First-principles data

compound & system & method & remark & ω(O-H), harmonic stretch [cm-1] & length of the O–H bond [Å] & Bader charge of H [e] \\
\hline
interstitial hydrogen in amorphous gallium zinc oxide (Ga:Zn = 1:2) & charge +1, as a hydroxyl whose O is bonded to Zn at 1.89 Å, Zn at 1.98 Å, with the next O 1.99 Å from H & r2SCAN meta-GGA & a learned potential made the glass; this method's wavenumbers just missed their lab check & 3548 & 0.974 & 0.61 \\
interstitial hydrogen in amorphous indium zinc oxide (In:Zn = 1:3) & charge +1, as a hydroxyl whose O is bonded to Zn at 1.99 Å, Zn at 2.01 Å, Zn at 2.02 Å, with the next O 1.72 Å from H & r2SCAN meta-GGA & a learned potential made the glass; this method's wavenumbers just missed their lab check & 3126 & 0.995 & 0.62 \\
H_i in a-InGaZnO$_4$ & charge -1, as a hydroxyl whose O is bonded to Zn at 2.07 Å, In at 2.30 Å, with the next O 1.97 Å from H & r2SCAN meta-GGA & a learned potential made the glass; this method's wavenumbers just missed their lab check & 3587 & 0.971 & 0.55 \\
hydrogen interstitial (H_i) in a-In-Ga-Zn-O with In:Ga:Zn = 1:3:2 & charge +1, as a hydroxyl whose O is bonded to Ga at 1.93 Å, In at 2.29 Å, with the next O 1.71 Å from H & r2SCAN meta-GGA & a learned potential made the glass; this method's wavenumbers just missed their lab check & 3116 & 0.998 & 0.63 \\
interstitial H in amorphous In-Zn oxide (In:Zn = 5:1) & charge -1, as a hydroxyl whose O is bonded to In at 2.14 Å, Zn at 2.46 Å, In at 2.48 Å, In at 2.52 Å, with the next O 1.64 Å from H & r2SCAN meta-GGA & a learned potential made the glass; this method's wavenumbers just missed their lab check & 2788 & 1.012 & 0.62 \\
interstitial H in amorphous Ga-Zn oxide (Ga:Zn = 2:1) & charge +1, as a hydroxyl whose O is bonded to Ga at 1.89 Å, Zn at 2.15 Å, Zn at 2.15 Å, with the next O 2.31 Å from H & r2SCAN meta-GGA & a learned potential made the glass; this method's wavenumbers just missed their lab check & 3548 & 0.977 & 0.61 \\
hydrogen interstitial (H_i) in a-In-Ga-Zn-O with In:Ga:Zn = 1:4:1 & charge +1, as a hydroxyl whose O is bonded to Ga at 1.89 Å, In at 2.35 Å, Zn at 2.38 Å, with the next O 2.35 Å from H & r2SCAN meta-GGA & a learned potential made the glass; this method's wavenumbers just missed their lab check & 3692 & 0.970 & 0.60 \\
hydrogen interstitial (H_i) in a-In-Ga-Zn-O with In:Ga:Zn = 2:2:1 & charge +1, as a hydroxyl whose O is bonded to In at 2.17 Å, In at 2.24 Å, In at 2.28 Å, with the next O 1.71 Å from H & r2SCAN meta-GGA & a learned potential made the glass; this method's wavenumbers just missed their lab check & 3266 & 0.988 & 0.60 \\
interstitial hydrogen in amorphous indium gallium oxide (In:Ga = 2:1) & charge +1, as a hydroxyl whose O is bonded to Ga at 1.89 Å, In at 2.21 Å, with the next O 1.82 Å from H & r2SCAN meta-GGA & a learned potential made the glass; this method's wavenumbers just missed their lab check & 3385 & 0.981 & 0.62 \\
interstitial H in amorphous In-Ga-Zn oxide (In:Ga:Zn = 1:3:6) & charge -1, as a hydroxyl whose O is bonded to Ga at 1.96 Å, Zn at 2.11 Å, with the next O 1.69 Å from H & r2SCAN meta-GGA & a learned potential made the glass; this method's wavenumbers just missed their lab check & 3364 & 0.981 & 0.61 \\
interstitial H in amorphous In-Ga oxide (In:Ga = 3:1) & charge -1, as a hydroxyl whose O is bonded to In at 2.25 Å, Ga at 2.28 Å, In at 2.29 Å, with the next O 1.65 Å from H & r2SCAN meta-GGA & a learned potential made the glass; this method's wavenumbers just missed their lab check & 2959 & 1.003 & 0.61 \\
H_i in a-In$_2$O$_3$ & charge +1, as a hydroxyl whose O is bonded to In at 2.24 Å, In at 2.35 Å, In at 2.39 Å, with the next O 1.82 Å from H & r2SCAN meta-GGA & a learned potential made the glass; this method's wavenumbers just missed their lab check & 3331 & 0.987 & 0.60 \\
interstitial H in amorphous In-Zn oxide (In:Zn = 1:5) & charge +1, as a hydroxyl whose O is bonded to Zn at 2.01 Å, Zn at 2.14 Å, In at 2.49 Å, with the next O 2.27 Å from H & r2SCAN meta-GGA & a learned potential made the glass; this method's wavenumbers just missed their lab check & 3569 & 0.976 & 0.57 \\
hydrogen interstitial (H_i) in a-In-Ga-Zn-O with In:Ga:Zn = 3:1:1 & charge -1, as a hydroxyl whose O is bonded to In at 2.16 Å, In at 2.27 Å, with the next O 1.94 Å from H & r2SCAN meta-GGA & a learned potential made the glass; this method's wavenumbers just missed their lab check & 3443 & 0.980 & 0.59 \\
hydrogen interstitial (H_i) in a-In-Ga-Zn-O with In:Ga:Zn = 1:1:2 & charge -1, as a hydroxyl whose O is bonded to Zn at 2.03 Å, In at 2.16 Å, with the next O 2.29 Å from H & r2SCAN meta-GGA & a learned potential made the glass; this method's wavenumbers just missed their lab check & 3742 & 0.966 & 0.56 \\
interstitial H in amorphous In-Ga-Zn oxide (In:Ga:Zn = 3:2:1) & charge -1, as a hydroxyl whose O is bonded to In at 2.04 Å, In at 2.16 Å, with the next O 1.76 Å from H & r2SCAN meta-GGA & a learned potential made the glass; this method's wavenumbers just missed their lab check & 3319 & 0.984 & 0.62 \\